DFT (PBEsol) predicts that B2 YIr has a calculated band gap of 0.0 eV.
DFT (PBE) gives D022 titanium trialuminide [I4/mmm] (uniaxially strained by +2% along [110], zero transverse strain) a calculated band gap of 0.0 eV. In the lab, unstrained TiAl3 (phase not stated) shows a band gap of 0 eV (metallic, no gap).